Relaxed structures from a DFT study of interstitial O near the interface of Hf0.5Zr0.5O2/SiO2 on Si(001)

They can include metastable forms and reference structures, such as a clean host or a free molecule. Learned potentials proposed many of the starting structures, and made any amorphous part.

A periodic cell (H4Hf17O130Si122Zr16), relaxed in r2SCAN:
289
Lattice="10.8885 0 0 0 10.8885 0 1.0861 -0.355 38.0228" pbc="T T T"
O 2.901 2.685 0.24
Si 9.504 9.229 0.245
Si 4.07 3.821 0.279
Si 2.047 6.997 0.33
O 8.371 8.069 0.296
Si 1.624 1.691 0.406
Si 4.166 9.344 0.422
Si 7.549 1.756 0.534
Si 7.241 6.923 0.491
Si 9.234 3.532 0.598
Si 2.872 0.001 1.627
Si 0.292 8.093 1.554
Si 5.721 2.732 1.673
Si 3.053 5.415 1.737
Si 8.516 10.865 1.724
Si 8.352 5.322 1.812
Si 5.679 8.142 1.773
Si 0.133 2.704 1.88
Si 4.321 1.317 2.981
Si 9.836 6.729 2.996
Si 1.581 9.467 3.006
Si 1.606 4.091 3.078
Si 4.38 6.742 3.138
Si 7.088 9.513 3.058
Si 9.819 1.23 3.21
Si 6.977 4.039 3.177
Si 5.676 -0.04 4.409
Si 2.975 2.666 4.403
Si 2.955 8.122 4.42
Si 8.454 8.093 4.393
Si 8.39 2.636 4.481
Si 0.253 5.415 4.465
Si 0.297 10.761 4.514
Si 5.682 5.394 4.557
Si 1.652 1.289 5.806
Si 7.028 1.278 5.814
Si 4.301 3.998 5.827
Si 9.784 4.011 5.805
Si 1.617 6.758 5.804
Si 7.105 6.754 5.821
Si 9.788 9.411 5.818
Si 4.339 9.467 5.786
Si 0.263 2.636 7.173
Si 5.677 2.639 7.183
Si 2.957 5.38 7.176
Si 8.435 5.362 7.2
Si 0.252 8.065 7.202
Si 5.712 8.103 7.174
Si 2.997 10.819 7.196
Si 8.409 10.788 7.154
Si 9.769 1.255 8.51
Si 1.616 4.012 8.532
Si 7.048 3.984 8.532
Si 4.35 6.712 8.524
Si 1.625 9.429 8.528
Si 7.082 9.441 8.546
Si 4.358 1.281 8.569
Si 9.795 6.706 8.574
Si 5.743 -0.083 9.921
Si 8.394 2.595 9.896
Si 2.995 2.677 9.906
Si 5.697 5.34 9.913
Si 11.147 5.331 9.936
Si 3.002 8.077 9.902
Si 8.418 8.061 9.939
Si 11.109 10.755 9.879
Si 1.601 1.26 11.135
Si 9.738 3.955 11.236
Si 4.412 9.414 11.245
Si 7.082 1.245 11.335
Si 4.372 3.996 11.33
Si 1.645 6.706 11.257
Si 7.05 6.682 11.281
Si 9.77 9.413 11.317
Si 3.023 -0.029 12.47
Si 11.079 2.515 12.524
Si 11.167 8.032 12.646
Si 5.742 2.62 12.727
Si 8.398 5.302 12.654
Si 3.01 5.4 12.673
Si 5.735 8.046 12.694
Si 8.391 10.727 12.748
Si 1.558 3.921 13.744
Si 1.741 9.464 13.789
Si 4.341 1.207 13.987
Si 9.804 1.181 14.036
Si 9.802 6.641 13.989
Si 7.094 3.962 14.127
Si 4.32 6.782 14.117
Si 7.075 9.35 14.182
Si 2.67 2.428 15.132
Si 0.626 0.038 15.235
Si 10.991 5.01 15.194
Si 3.397 8.687 15.273
Si 5.204 10.311 15.283
Si 8.74 2.766 15.428
Si 5.917 5.606 15.42
Si 8.316 7.705 15.5
O 1.622 1.27 15.594
O 9.923 3.867 15.736
O 7.11 6.652 15.792
H 0.996 5.64 16.182
O 3.047 3.28 16.438
O 11.303 10.096 16.607
O 8.153 2.029 16.742
O 2.682 8.639 16.742
H 5.484 10.726 16.684
O 5.203 5.174 16.783
O 9.058 7.99 16.91
Si 1.408 9.229 17.604
O 10.071 5.698 17.75
Si 2.58 3.271 18.016
O 6.401 3.298 18.114
O 1.047 3.829 18.103
Si 9.968 7.281 18.101
O 0.551 7.952 18.053
Si 7.813 2.483 18.34
Si 5.33 4.502 18.273
O 2.652 1.742 18.482
O 9.189 3.376 18.629
O 3.801 4.112 18.693
Si 10.485 4.39 18.673
O 1.962 10.14 18.787
O 5.985 5.554 19.289
O 9.319 7.461 19.536
Si 2.02 0.701 19.561
O 11.392 1.212 19.821
O 6.526 10.476 19.997
Si 7.414 0.953 20.207
O 10.714 4.889 20.159
O 8.985 0.524 20.37
O 2.866 0.671 20.893
Si 6.283 5.429 20.897
Si 10.315 1.129 21.021
Si 9.448 7.93 21.097
O 7.816 5.055 21.301
O 10.465 9.104 21.296
O 5.279 4.266 21.449
O 6.901 1.777 21.489
O 7.925 8.211 21.522
O 6.011 6.835 21.601
Hf 6.176 9.27 21.551
O 3.329 5.956 21.683
O 10.069 2.569 21.777
Zr 9.775 4.588 21.876
O 1.649 7.874 22.096
O 4.226 8.548 22.054
O 2.868 3.311 22.178
Si 3.902 4.536 22.239
O 9.713 6.749 22.233
O 10.867 0.375 22.336
Si 3.126 7.398 22.389
O 4.969 -0.092 22.637
O 7.393 10.25 22.746
Hf 3.222 1.165 22.798
Zr 11.542 9.34 23.045
O 11.342 4.862 23.135
Zr 7.595 6.732 23.157
O 2.439 10.152 23.347
Hf 6.637 1.028 23.41
O 1.562 1.953 23.7
O 4.845 2.215 23.698
Hf 10.443 1.667 23.95
O 8.449 2.194 23.927
O 3.84 4.785 23.888
O 8.882 4.97 23.89
O 6.476 5.16 23.867
O 3.352 7.36 24.079
O 5.94 7.784 24.073
Hf 1.891 3.926 24.201
Zr 4.372 9.407 24.154
O 11.469 7.976 24.645
Zr 10.432 6.174 24.66
O 8.68 7.535 24.732
O 10.643 -0.105 24.789
Zr 7.531 3.748 25.035
Hf 5.078 6.135 24.997
O 6.016 10.345 25
O 3.584 0.505 25.121
O 10.99 3.201 25.291
O 1.377 5.615 25.448
O 6.654 1.816 25.53
Zr 4.579 2.355 25.721
O 2.701 3.136 25.947
O 5.605 4.18 26.001
Hf 2.127 7.45 26.007
O 3.662 8.9 26.077
O 6.679 6.429 26.391
O 3.757 6.185 26.539
O 8.613 9.851 26.479
O 9.772 6.129 26.575
Zr 6.812 -0.113 26.738
Hf 8.288 7.708 26.725
Hf 10.504 10.544 26.794
O 1.24 9.238 26.91
Zr 3.022 10.625 26.93
O 1.424 0.905 26.977
O 7.998 3.865 26.97
O 9.905 1.577 27.097
Hf 0.905 2.841 27.145
O 4.745 0.987 27.385
O 6.548 8.921 27.622
Zr 6.48 5.03 27.917
O 9.945 8.048 28.041
O 1.818 6.946 28.066
O 7.276 1.241 28.242
O 10.382 4.03 28.249
Hf 8.859 2.615 28.427
O 2.215 3.866 28.376
O 4.874 3.756 28.514
Zr 3.327 5.584 28.486
O 8.032 6.253 28.59
Hf 9.957 5.99 28.701
O 5.177 6.512 28.908
O 2.756 9.762 28.939
O 10.582 10.436 28.93
Zr 11.691 8.623 29.005
Zr 5.591 1.963 29.219
Hf 5.791 8.423 29.415
O 0.885 1.974 29.481
O 7.266 3.552 29.48
O 5.386 10.529 29.716
O 3.708 1.559 29.952
Hf 2.363 3.047 30.233
O 11.008 7.04 30.183
O 9.212 1.937 30.349
O 2.886 5.202 30.432
O 7.375 8.26 30.462
Zr 10.867 0.575 30.64
Hf 3.584 10.415 30.563
O 9.526 4.69 30.861
O 4.427 8.534 30.986
O 0.914 9.439 30.965
O 5.85 2.531 31.339
Zr 7.914 3.299 31.445
O 1.98 0.912 31.706
O 1.072 3.748 31.733
Si 10.587 4.547 32.044
Si 7.7 8.495 32.015
O 3.523 3.45 32.13
Hf 11.144 7.921 32.149
O 7.086 5.007 32.187
O 2.386 7.296 32.343
O 9.16 7.957 32.333
O 9.886 0.176 32.397
O 7.442 10.049 32.38
Zr 2.515 5.255 32.482
Si 4.835 2.662 32.591
O 11.219 5.879 32.699
O 7.815 1.803 32.798
O 3.249 9.905 32.818
O 6.514 7.68 32.879
Si 8.405 0.322 32.997
O 4.742 6.02 33.049
Hf 4.071 8.027 32.985
Si 2.769 0.535 33.077
O 4.263 1.216 33.076
O 9.838 3.626 33.206
Si 6.385 6.026 33.176
O 5.434 3.387 33.949
O 11.228 8.727 34.017
O 1.942 0.822 34.419
O 2.432 5.231 34.494
O 8.267 0.088 34.636
O 7.195 5.898 34.615
Si 10.022 3.47 34.829
O 3.441 7.668 34.919
O 11.537 2.923 35.253
O 8.851 2.53 35.423
Si 5.13 2.833 35.441
O 9.653 4.929 35.431
O 9.288 7.486 35.396
Si 10.797 8.142 35.422
Si 1.981 1.984 35.532
O 3.509 2.576 35.512
Si 8.503 6.081 35.546
Si 2.475 6.493 35.48
Si 7.837 1.275 35.62
O 6.229 1.627 35.642
O 11.867 7.018 35.888
O 5.459 3.817 36.736
O 10.822 9.228 36.707
O 1.894 1.263 37.014
O 2.915 5.877 36.964
O 8.156 0.769 37.144
O 7.881 5.998 37.075
H 5.911 9.561 37.246
H 10.854 3.643 37.331
O 4.169 7.849 38.017

A periodic cell (H8Hf34O261Si244Zr32, charge +1, net moment 1 μB), relaxed in HSE06:
579
Lattice="10.8885 10.8885 0 -10.8885 10.8885 0 1.0861 -0.355 38.0228" pbc="T T T"
O -2.564 8.128 0.222
O -8.031 13.627 0.166
O 2.855 13.628 0.167
O -2.564 19.013 0.223
Si -1.42 9.278 0.262
Si -6.853 14.749 0.287
Si 4.034 14.75 0.288
Si -1.42 20.165 0.263
Si 1.599 1.737 0.419
Si 2.014 7.065 0.375
Si -6.777 9.405 0.427
Si 4.112 9.404 0.429
Si 1.598 12.626 0.42
Si 2.013 17.954 0.375
Si -3.678 6.983 0.498
Si -3.678 17.869 0.499
Si -1.705 3.586 0.618
Si -3.377 12.697 0.578
Si 7.512 12.696 0.579
Si -1.705 14.476 0.618
Si 0.25 8.161 1.544
Si 0.25 19.049 1.546
Si -8.053 10.957 1.624
Si 2.834 10.957 1.623
Si 3.034 5.473 1.717
Si -5.248 8.207 1.744
Si 5.641 8.205 1.746
Si -2.4 10.918 1.714
Si 8.489 10.916 1.715
Si -5.211 13.683 1.661
Si 5.676 13.683 1.659
Si 3.031 16.363 1.718
Si -2.571 5.398 1.802
Si -2.571 16.286 1.806
Si 0.107 2.774 1.855
Si 0.105 13.664 1.855
Si -1.096 6.809 2.993
Si -9.356 9.548 2.995
Si 1.531 9.548 2.995
Si -3.851 9.588 3.042
Si 7.038 9.585 3.044
Si -6.611 12.283 2.978
Si 4.275 12.283 2.977
Si -1.095 17.697 2.996
Si 1.566 4.173 3.063
Si -6.545 6.818 3.122
Si 4.346 6.815 3.124
Si 1.562 15.063 3.065
Si -1.1 1.306 3.19
Si -3.961 4.123 3.153
Si -1.102 12.197 3.19
Si -3.96 15.01 3.158
Si -2.537 2.724 4.427
Si 0.219 5.504 4.433
Si -7.974 8.207 4.382
Si -2.48 8.182 4.362
Si 2.915 8.207 4.379
Si -5.254 10.932 4.381
Si 5.634 10.932 4.378
Si -7.955 13.644 4.373
Si -2.536 13.612 4.435
Si 2.931 13.646 4.372
Si 0.218 16.393 4.439
Si -2.478 19.069 4.367
Si -5.242 5.485 4.527
Si 5.647 5.484 4.533
Si -10.626 10.85 4.49
Si 0.26 10.852 4.489
Si -1.152 4.107 5.759
Si 4.255 4.099 5.798
Si -3.831 6.856 5.79
Si 1.57 6.864 5.772
Si 7.061 6.853 5.798
Si -1.151 9.516 5.786
Si -6.6 9.561 5.755
Si 4.287 9.562 5.751
Si -9.278 12.275 5.779
Si -3.904 12.269 5.777
Si 1.606 12.279 5.778
Si 6.983 12.272 5.771
Si -1.154 14.997 5.768
Si 4.253 14.992 5.792
Si 1.57 17.752 5.777
Si -1.147 20.403 5.789
Si 0.213 2.741 7.117
Si -2.494 5.468 7.14
Si 2.91 5.491 7.125
Si -5.228 8.206 7.128
Si 5.664 8.213 7.126
Si -2.523 10.901 7.108
Si 2.954 10.928 7.148
Si 8.37 10.911 7.099
Si -5.249 13.635 7.135
Si 0.217 13.635 7.125
Si 5.64 13.644 7.126
Si 2.916 16.381 7.128
Si 0.207 8.178 7.155
Si -7.934 10.924 7.153
Si -2.492 16.358 7.159
Si 0.21 19.067 7.162
Si -1.168 1.38 8.468
Si -3.881 4.11 8.476
Si 1.557 4.131 8.471
Si -6.595 6.832 8.487
Si -1.149 6.828 8.517
Si 4.295 6.832 8.476
Si -9.314 9.551 8.493
Si -3.86 9.559 8.491
Si 1.569 9.555 8.486
Si 7.031 9.576 8.48
Si -6.572 12.285 8.517
Si -1.17 12.269 8.466
Si 4.31 12.296 8.507
Si -3.886 14.991 8.49
Si 1.567 15.023 8.478
Si -1.143 17.716 8.533
Si -2.534 2.741 9.834
Si 2.941 2.8 9.82
Si -5.226 5.471 9.843
Si 5.649 5.474 9.848
Si 2.952 8.206 9.842
Si 0.169 10.892 9.827
Si 11.06 10.887 9.825
Si 5.705 10.952 9.841
Si -2.537 13.615 9.846
Si 2.956 13.698 9.832
Si 0.196 5.453 9.859
Si -7.939 8.203 9.858
Si -2.526 8.188 9.87
Si 8.368 8.216 9.861
Si -5.196 10.918 9.858
Si 0.224 16.353 9.874
Si 1.561 1.4 11.071
Si 1.557 12.295 11.073
Si -1.207 4.111 11.192
Si 4.31 4.126 11.241
Si -3.901 6.836 11.221
Si 1.559 6.852 11.178
Si 6.984 6.858 11.194
Si -6.533 9.551 11.2
Si 4.353 9.579 11.159
Si -1.191 14.996 11.174
Si 4.336 15.02 11.248
Si 1.581 17.733 11.222
Si -1.18 9.554 11.252
Si 9.708 9.558 11.264
Si -3.858 12.253 11.264
Si 7.029 12.291 11.26
Si 0.173 2.681 12.425
Si -7.927 10.989 12.398
Si 2.982 11.009 12.395
Si 0.176 13.587 12.452
Si -2.522 16.407 12.526
Si -2.556 5.482 12.578
Si 2.916 5.509 12.574
Si -5.207 8.198 12.639
Si 0.204 8.175 12.576
Si 5.703 8.252 12.616
Si -5.253 13.595 12.615
Si 5.689 13.653 12.647
Si 3.004 16.44 12.577
Si 0.201 19.069 12.597
Si -2.58 10.848 12.699
Si 8.34 10.912 12.663
Si 1.511 4.061 13.727
Si -9.231 9.623 13.739
Si 1.698 9.592 13.697
Si 1.594 14.964 13.675
Si -3.883 15.032 13.846
Si -1.172 6.834 13.944
Si 4.033 7.158 13.854
Si -1.029 12.127 13.863
Si -6.626 12.211 13.939
Si 4.29 12.242 13.921
Si 9.787 12.247 13.921
Si 7.009 15.036 14.038
Si -1.174 17.704 13.973
Si -6.634 6.945 14.059
Si 7.027 9.567 14.124
Si -3.894 9.49 14.169
Si 2.619 2.542 15.082
Si 0.03 5.203 15.085
Si 2.637 13.434 15.07
Si 0.136 16.084 15.05
Si 0.553 0.208 15.152
Si -2.172 2.983 15.2
Si -7.628 8.797 15.222
Si -5.801 10.417 15.242
Si 5.135 10.473 15.241
Si 0.594 11.071 15.192
Si -5.043 5.786 15.339
Si 3.312 8.861 15.294
Si -2.653 7.864 15.491
Si 8.194 7.919 15.457
O 1.556 1.415 15.593
O 6.772 7.084 15.583
O 1.6 12.276 15.577
Si -2.399 14.516 15.604
O -0.804 14.81 15.568
O -1.061 4.104 15.674
Si -4.362 16.379 15.748
O -3.83 6.782 15.782
H 0.821 5.828 16.167
H 0.891 16.718 16.153
O 3.034 3.346 16.425
O 3.028 14.225 16.426
O -2.984 15.828 16.441
O 8.172 13.085 16.522
O -2.755 13.231 16.537
O 0.295 21.164 16.546
O 0.344 10.254 16.576
H -5.519 10.853 16.639
H 5.411 10.896 16.641
O 2.502 8.681 16.713
O 5.113 16.312 16.745
O 2.466 19.568 16.68
O 5.285 5.289 16.765
O -1.977 8.12 16.971
O -2.053 18.917 16.969
Si 1.26 20.281 17.53
Si 1.292 9.375 17.58
O 6.461 14.439 17.879
Si 2.552 3.407 17.971
O -0.87 5.941 18.005
Si 7.846 13.614 18.021
Si 2.58 14.271 17.983
O -0.796 16.809 18.028
O 1.033 4.005 18.071
Si -3.035 13.585 18.114
O 1.066 14.867 18.119
Si 5.31 15.539 18.146
Si -1.107 7.527 18.223
O 0.34 8.255 18.231
O -4.513 14.265 18.208
Si -5.582 15.477 18.236
Si -1.118 18.384 18.209
O 0.292 19.173 18.191
O -1.69 3.503 18.496
O 3.769 4.262 18.646
O -8.252 12.818 18.588
O 2.657 12.784 18.583
O -1.666 14.371 18.567
O 3.825 15.093 18.644
Si -0.414 4.518 18.658
O -8.944 10.289 18.684
O 1.977 10.266 18.729
Si -0.379 15.39 18.704
O -3.275 12.25 18.947
O 7.442 12.413 18.994
O -4.945 5.553 19.326
O 5.928 5.578 19.35
Si -8.844 11.666 19.541
Si 2.066 11.659 19.566
O -1.877 18.627 19.644
O -1.859 7.778 19.657
O 0.543 1.267 19.922
O 0.553 12.137 19.925
O -4.216 10.046 20.016
O 6.643 10.101 20.004
O -0.185 4.751 20.226
Si -3.326 11.386 20.3
Si 7.512 11.456 20.287
O -0.152 15.638 20.269
O 9.105 11.159 20.467
O -1.746 11.086 20.568
Si -4.513 5.199 20.851
O -7.969 11.493 20.878
O 2.938 11.501 20.902
Si -4.505 16.098 20.867
Si -0.52 1.032 21.091
O -3.067 4.554 21.124
Si -0.484 11.902 21.119
O -3.06 15.45 21.134
Si -1.678 18.886 21.242
Si -1.681 8.009 21.262
Hf 6.006 8.816 21.343
Hf -4.894 8.793 21.357
O -4.524 6.676 21.536
O -5.6 15.06 21.495
O 5.278 15.06 21.489
O 6.373 6.684 21.552
O -0.5 8.95 21.644
O -3.827 12.105 21.646
O -0.495 19.84 21.587
O 3.271 5.772 21.729
O 7.061 12.121 21.676
O 3.259 16.659 21.731
O -0.862 2.42 21.923
Zr -1.167 4.479 21.858
O -6.747 8.246 21.937
O 4.163 8.246 21.936
O -0.842 13.294 21.936
Zr -1.163 15.359 21.879
O -1.562 6.597 22.099
O -3.024 8.58 22.076
O 7.874 8.588 22.054
O -1.553 17.49 22.108
O 2.859 3.163 22.211
O 1.573 7.703 22.207
O 2.852 14.051 22.225
O 1.554 18.582 22.211
Si 3.898 4.379 22.256
Si 3.891 15.267 22.258
Si 3.038 7.199 22.433
O 0.201 11.179 22.396
O 11.008 11.171 22.379
Si 3.021 18.084 22.436
O -5.47 10.272 22.621
O 5.443 10.265 22.633
Hf -7.753 11.944 22.796
Hf 3.134 11.947 22.827
O 0.399 4.801 23.192
Zr 0.713 9.233 23.18
O 0.4 15.689 23.209
Zr 0.69 20.124 23.159
O -8.307 9.984 23.308
O 2.61 9.976 23.326
Zr -3.296 6.653 23.384
Zr -3.294 17.545 23.387
Hf -4.303 11.758 23.556
Hf 6.585 11.761 23.577
O -6.002 12.822 23.6
O 4.885 12.825 23.617
O 1.587 1.83 23.755
O 1.6 12.727 23.798
O 3.849 4.599 23.91
O -4.418 5.035 23.878
O 3.848 15.496 23.912
O -4.414 15.921 23.879
Hf -0.453 1.559 23.991
O -2.028 4.888 23.982
Hf -0.441 12.448 24.006
O -2.473 12.88 24.036
O 8.41 12.881 24.045
O -2.027 15.779 23.987
O 3.36 7.214 24.102
O -5.008 7.63 24.096
O 5.889 7.625 24.115
O 3.349 18.108 24.104
Hf 1.847 3.836 24.227
Zr -6.453 9.221 24.179
Zr 4.453 9.212 24.187
Hf 1.852 14.733 24.246
O 0.592 7.836 24.732
O 0.587 18.732 24.726
Zr -0.454 6.031 24.797
O -2.153 7.457 24.843
O -0.253 10.643 24.805
O 10.632 10.646 24.799
Zr -0.456 16.927 24.802
O -2.154 18.352 24.849
O -4.646 10.181 24.935
Hf 5.045 5.934 25.05
O 6.242 10.181 24.954
Hf 5.043 16.831 25.048
O -7.179 11.22 25.12
O 3.711 11.23 25.134
Zr -3.378 14.516 25.08
Zr 7.509 14.521 25.08
O 0.117 3.077 25.31
O 0.113 13.968 25.325
O 1.394 5.486 25.507
O 1.391 16.383 25.518
O -4.314 12.591 25.558
O 6.574 12.595 25.575
Zr -6.351 13.095 25.761
Zr 4.54 13.099 25.783
O 2.706 3.015 25.95
O 2.71 13.914 25.97
O -5.301 14.919 25.989
O 5.589 14.928 25.99
Hf 2.158 7.325 26.08
O -7.183 8.785 26.088
O 3.707 8.781 26.09
Hf 2.155 18.221 26.078
O -4.18 6.285 26.38
O 6.709 6.278 26.385
O 3.767 6.051 26.578
O -2.262 9.761 26.588
O 8.627 9.763 26.596
O 3.766 16.946 26.577
O -1.093 6.006 26.67
O -1.097 16.894 26.674
Hf 10.537 10.453 26.848
Zr -4.055 10.646 26.809
Zr 6.833 10.646 26.825
O 1.465 0.789 26.928
Hf -2.579 7.59 26.85
Hf 8.307 7.59 26.855
O 1.277 9.129 26.942
Hf -0.351 10.445 26.854
O 1.465 11.674 26.932
O 1.272 20.02 26.941
O -2.898 3.761 26.976
Zr -7.863 10.484 26.977
Zr 3.026 10.481 26.979
O -2.9 14.644 26.976
O -0.946 1.48 27.125
O -0.948 12.361 27.127
Hf 0.932 2.727 27.219
Hf 0.932 13.612 27.231
O -6.179 11.797 27.394
O 4.713 11.792 27.407
O -4.361 8.815 27.627
O 6.53 8.81 27.633
Zr -4.387 4.937 27.956
Zr -4.386 15.822 27.959
O 1.903 6.882 28.117
O -0.919 7.928 28.109
O 1.905 17.777 28.119
O -0.923 18.813 28.115
O -3.618 12.04 28.231
O 7.276 12.043 28.241
O -0.495 3.931 28.271
O -0.5 14.815 28.275
O 2.251 3.77 28.395
O 2.245 14.666 28.405
Hf -2.013 13.4 28.461
Hf 8.879 13.406 28.462
O -5.974 14.567 28.525
O 4.915 14.561 28.517
Zr 3.363 5.478 28.569
O -2.86 6.185 28.609
Zr 3.36 16.372 28.569
O -2.862 17.069 28.615
Hf -0.928 5.872 28.828
Hf -0.93 16.757 28.832
O -5.677 6.413 28.919
O 5.21 6.412 28.922
O -0.27 10.336 28.941
O 10.616 10.338 28.937
O -8.117 9.715 28.956
O 2.774 9.712 28.96
Zr 0.828 8.52 29.06
Zr 0.823 19.41 29.059
Zr -5.282 12.783 29.266
Zr 5.609 12.786 29.27
O 0.914 1.873 29.441
O 0.918 12.76 29.442
Hf -5.107 8.344 29.463
Hf 5.782 8.34 29.468
O -3.59 14.357 29.483
O 7.299 14.363 29.483
O -5.482 10.473 29.7
O 5.41 10.47 29.705
O -7.149 12.397 29.965
O 3.743 12.398 29.97
O 0.184 6.941 30.2
O 0.185 17.828 30.202
Hf 2.356 2.965 30.285
O -1.635 12.763 30.346
O 9.253 12.767 30.347
Hf 2.36 13.855 30.289
O 2.899 5.097 30.453
O -3.503 8.226 30.461
O 7.386 8.222 30.465
O 2.912 15.987 30.456
Hf -7.273 10.37 30.593
Hf 3.619 10.369 30.596
Zr -0.002 11.38 30.665
Zr 10.884 11.381 30.662
O -1.335 4.665 30.829
O -1.337 15.553 30.832
O -6.46 8.488 30.977
O 4.429 8.486 30.982
O 0.9 9.365 30.973
O 0.897 20.254 30.971
O -5.04 13.397 31.331
O 5.848 13.402 31.333
Zr -2.967 14.141 31.488
Zr 7.922 14.144 31.489
O 1.972 0.86 31.682
O 1.061 3.691 31.738
O 1.974 11.749 31.685
O 1.061 14.583 31.735
Si -0.301 4.506 32.047
Si -3.164 8.427 32.024
Si 7.724 8.425 32.028
Si -0.301 15.396 32.049
O 3.508 3.382 32.148
O -3.8 4.952 32.177
Hf 0.282 7.868 32.226
O 3.505 14.269 32.154
O -3.802 15.838 32.177
Hf 0.282 18.757 32.226
O 2.411 7.218 32.343
O -1.705 7.869 32.284
O 2.411 18.108 32.342
O -1.705 18.756 32.287
O -3.409 9.973 32.402
O 7.478 9.971 32.404
O -0.999 11.015 32.379
O 9.887 11.015 32.377
Zr 2.521 5.189 32.555
Si -6.055 13.493 32.601
Si 4.834 13.494 32.604
Zr 2.521 16.079 32.555
O 0.351 5.82 32.704
O -3.072 12.613 32.725
O 7.815 12.613 32.724
O 0.351 16.709 32.706
O 3.229 9.85 32.776
O -7.662 9.85 32.774
O -4.364 7.615 32.852
O 6.525 7.612 32.856
Hf -6.814 7.966 33.035
Hf 4.074 7.965 33.038
Si -2.471 11.153 33.02
Si 8.416 11.153 33.019
O -6.619 12.015 32.985
O 4.271 12.015 32.987
O 4.754 5.971 33.052
Si -8.129 11.372 33.073
Si 2.762 11.371 33.076
O 4.755 16.862 33.051
O -1.1 3.605 33.169
Si -4.489 5.967 33.191
Si 6.399 5.964 33.193
O -1.098 14.492 33.171
O -5.455 14.211 33.937
O 5.434 14.213 33.939
O 0.312 8.722 34.018
O 0.311 19.611 34.019
O 1.937 0.791 34.394
O 1.939 11.679 34.396
O 2.448 5.241 34.511
O 2.45 16.13 34.511
O -3.68 5.86 34.603
O -2.627 10.972 34.642
O 8.262 10.973 34.641
O -3.68 16.745 34.604
Si -0.887 3.449 34.824
Si -0.886 14.336 34.825
O 3.431 7.653 34.903
O 3.432 18.543 34.901
O 0.635 2.891 35.177
O 0.636 13.778 35.178
O -1.609 7.472 35.345
O -1.609 18.359 35.346
O 3.494 2.543 35.429
O -1.242 4.917 35.386
O -2.076 13.404 35.351
O 3.495 13.431 35.431
O 8.812 13.405 35.351
O -1.242 15.804 35.388
Si 1.967 1.955 35.53
Si 2.463 6.496 35.529
Si -0.12 8.154 35.452
Si 1.968 12.843 35.532
Si -5.771 13.694 35.462
Si 5.118 13.695 35.465
Si 2.464 17.386 35.528
Si -0.12 19.042 35.452
Si -2.386 6.071 35.568
O -4.676 12.48 35.613
O 6.213 12.481 35.615
Si -2.385 16.958 35.569
Si -3.067 12.15 35.651
Si 7.822 12.151 35.652
O 0.958 7.014 35.833
O 0.959 17.903 35.832
O -0.078 9.239 36.694
O -5.448 14.699 36.709
O 5.439 14.7 36.711
O -0.078 20.126 36.694
O 1.884 1.264 36.995
O 2.892 5.927 36.992
O 1.883 12.152 36.996
O 2.894 16.817 36.991
O -3.009 6.014 37.068
O -3.008 16.901 37.069
H -5.046 9.623 37.239
H 5.844 9.623 37.242
O -2.732 11.701 37.157
O 8.159 11.7 37.157
H -0.137 3.655 37.312
H -0.138 14.549 37.314
O -6.779 7.923 37.986
O 4.111 7.921 37.986
